Pd(NO3)2 (P21/c); r2SCAN and r2SCAN+rVV10; εs: 5.0
vanadyl molybdate (P4/n, #85), O 1s core level, reference: IrO2, in space group 136; r²SCAN; binding energy below the valence band edge: 529.93 eV; XPS chemical shift: -0.07 eV; initial-state CLS: -1.14 eV; screening contribution to the core-level shift: 1.07 eV
Ag2BeSnSe4 (I-4, #82), at 300 K; r2SCAN+rVV10; median heat-carrier MFP: 7.1 nm; median heat-carrier speed: 1.3 km s⁻¹; median phonon scattering time for heat-carrying modes: 5.3 ps
BaCaMgAsP (Cmc21), holes; HSE06+SOC; Seebeck coefficient at room temperature and a carrier concentration of 1e+18 cm⁻³: 427 μV K⁻¹; Seebeck coefficient at room temperature and a carrier concentration of 1e+19 cm⁻³: 238 μV K⁻¹; Seebeck coefficient at room temperature and a carrier concentration of 1e+20 cm⁻³: 98 μV K⁻¹; Seebeck coefficient at room temperature and a carrier concentration of 1e+21 cm⁻³: 27 μV K⁻¹